Calculations on LiFeSnO4 (Pnma) with r²SCAN+U yield a shear modulus of 62 GPa and a Young's modulus of 157 GPa. Calculations on tetragonal NbCu4Si2 (P42/mnm, tetragonal) with r2SCAN meta-GGA yield a bulk modulus of 177 GPa. Calculations on DyOCl (P4/nmm) with G0W0@r²SCAN, before the exciton (remark: 4f levels left out) yield a theoretical band gap by G0W0, before the exciton of 7.23 eV. With r2SCAN meta-GGA, we obtain for orthorhombic MnCo4Ga3 (Pmmm, orthorhombic) a largest atomic moment of 3.34 μB, a magnetisation of 0.63 T, a size of the spin polarisation at Fermi level of 46 % and a lead of parallel spins over the best other order of 9 meV per magnetic atom. Calculations on tetragonal Rb2KMg2F7 (I4/mmm, tetragonal) with HSE06 hybrid DFT yield a theoretical least direct gap of 9.15 eV. With r2SCAN meta-GGA, we obtain for tetragonal Ti17TaIr18 (P4/mmm, tetragonal) (remark: the magnetic order is undecided) a largest atomic moment of 0.17 μB, a magnetisation of 0.00 T, a size of the spin polarisation at Fermi level of 0.00 % and a lead of parallel spins over the best other order of -1 meV per magnetic atom. With r2SCAN meta-GGA, we obtain for the (120) orthorhombic Cd2SiO4 surface (Pnma, orthorhombic) a surface energy of 1.07 J/m2. Calculations on cubic HfZn (Pm-3m, cubic) with r2SCAN meta-GGA yield a bulk modulus of 126 GPa. With r2SCAN meta-GGA, we obtain for Hf4Sn2N3 (P-3m1) a density of 11.98 g/cm³, a cohesive energy of 6.42 eV/atom and a states at Fermi level of 0.369 per eV per atom. Calculations on ZnNi2In2Rh2SnO12 (R3) with r2SCAN meta-GGA yield a density of 7.03 g/cm³, an energy above competing phases of 88 meV/atom, a cohesive energy of 4.54 eV/atom and a states at Fermi level of 0.40 per eV per atom. With r2SCAN meta-GGA, we obtain for the (110) cubic Sr3LaAl2Ta2O12 surface (Pn-3m, cubic) a surface energy of 1.33 J/m2. Calculations on monoclinic Hf4ON (P21/c, monoclinic) with r2SCAN meta-GGA yield a theoretical band gap of 0.00 eV. Calculations on CdZnHf4N3 (P63mc) with r2SCAN meta-GGA yield a net magnetic moment of 0.00 μB/atom. With r²SCAN+U, we obtain for the (021) surface plane of orthorhombic Fe3V2O8(AsO4) (Cmcm, orthorhombic) (remark: may be polar) a surface energy of 0.88 J/m2. Calculations on rhombohedral KZr2NiIr3PdAl2SbAs (R3m, rhombohedral) with r2SCAN meta-GGA yield a net magnetic moment of 0.00 μB/atom. Calculations on orthorhombic AgAuF4 (Cmc21, orthorhombic) with r²SCAN+rVV10 yield a density of 7.13 g/cm³, an energy above competing phases of 40 meV/atom and a cohesive energy of 2.97 eV/atom.